## monoclinic Zn3CdHg6S4Te6 (Pm)
PBEsol results
remark: doubtful: the cell and its end members may not have kept one structure
energy of mixing ΔE_mix (reference states: Cd2Hg3S2Te3 and Zn2Hg3S2Te3, both in space group R3m): 10.15 meV/atom